First-principles data

| compound | system | theory | remark | result |
|---|---|---|---|---|
| asymmetric 81° grain boundary (5 -2 2)/(-9 5 -6) in L10 TiAl | - | PBEsol + Landauer transport | the same calculation in r2SCAN missed its lab check on pure metals' clean boundaries; without spin, though a magnetic state lies lower | AR 1.48 fΩ m²; 1 − T̄ for electrons incident from the (5 -2 2) grain (T̄ = mean transmission probability) 56.8 %; 1 − T̄ for electrons incident from the (-9 5 -6) grain (T̄ = mean transmission probability) 56.5 %; area-normalized Landauer conductance 0.3819 ×10¹⁵ S/m² |
| the reaction MoOBr2* → MoOBr* + Br* on Si-terminated hexagonal MoSi2(10-11) | - | RPBE//rev-vdW-DF2 | this method puts whole depositions too far uphill; the surface itself rearranges | reaction energy E_rxn, non-interacting separate adsorbates 0.10 eV |
| gas-phase ion-pair formation e⁻ + TeMeCl → TeMe⁺ + Cl⁻ + e⁻ | - | PBE0-D3(BJ)//ωB97X-D3(BJ) | not checked against measurements | thermodynamic threshold (T = 0 K) 7.45 eV |
| amorphous In2O3 | O atom (bonded to 3 In; 3.75 Å from the defect) at interstitial H (charge -1; as H on metal; nearest metals In at 1.9 Å, In at 2.0 Å, In at 2.8 Å, In at 2.8 Å and In at 3.1 Å) | DFT-r2SCAN | not checked against measurements; a learned potential made the glass; usually not the lowest form at this charge; includes a lasting rearrangement of the glass; without the cell's charged background, about 0.2 eV higher per unit of positive charge; with the core hole its sign may differ | O 1s XPS binding energy shift (initial-state approximation) referenced to the mean of all O sites in the defect-free film -0.17 eV; initial-state ΔBE(O 1s) vs. the same atom without the defect -0.11 eV |
| amorphous multicomponent oxide with In, Ga and Zn cations in a mole ratio of 1:4:1 | O atom (bonded to 1 In and 2 Ga; 3.12 Å from the defect) at interstitial H (charge +1; as a hydroxyl; nearest metals Ga at 2.5 Å, Zn at 2.5 Å, In at 3.0 Å, Ga at 3.4 Å and In at 3.4 Å) | DFT-r2SCAN | not checked against measurements; a learned potential made the glass; without the cell's charged background, about 0.2 eV higher per unit of positive charge; with the core hole its sign may differ | O 1s XPS binding energy shift (initial-state approximation) referenced to the mean of all O sites in the defect-free film 0.36 eV; initial-state ΔBE(O 1s) vs. the same atom without the defect 0.10 eV |
| gas-phase reaction cyclo[CH(SiH3)CHCHCHCH] → CpH + SiH2 | - | transition-state theory on CCSD(T)//PBE0-D3(BJ) with Lindemann falloff | the same calculation in ωB97M-V missed its lab check on main-group rates | log10(k/s⁻¹) at 300 °C and 100 Pa N2 -11.8 |
| a shorted capacitor of polar (Pca21) Hf0.5Zr0.5O2 (111) between Ru(0001) electrodes | 6 cation planes thick, ordered alloy, hcp Ru strained to fit the film, abrupt single-domain model, polarization counted from cubic fluorite, with Ta in place of all the outermost cations and 1/2 O added for each outermost cation at its top interface, polarized away from the top interface, at the interface that the polarization points toward | r2SCAN+rVV10 | not checked against measurements | interfacial separation (outermost film cations to first electrode plane) 2.77 Å; electrode rumpling (first atomic layer) 0.15 Å; net charge of the nearer electrode half by Bader partitioning, normalised to interface area -0.90 e/nm²; mean Bader charge on the outermost oxygen atoms of the film -1.27 e; maximum protrusion of film oxygen beyond the film's outermost cations 0.77 Å |
| gas-phase reaction cyclo[CH2CH2CH2CH2CH2CH2CHCH] → cyclo[CH2CH2CH2CHCH2CH2CHCH] + H | - | PBE0-D3(BJ) | not checked against measurements | enthalpy of reaction at 298 K 368.4 kJ/mol; entropy change on reaction at a temperature of 298 K and a pressure of 1 bar 119 J/(mol K) |